Calculated properties

| formula | space group | case | method | remark | resonant phonon-scattering frequency [THz] |
|---|---|---|---|---|---|
| 4H-SiC | P63mc | interstitial Ni, 4H polytype, neutral | r2SCAN + T-matrix | not checked against measurements | 4.9 |
| diamond (C) | - | Al substitutional, defect charge of -1 | PBEsol (partly with r2SCAN force constants) + T-matrix | not checked against measurements | 11 |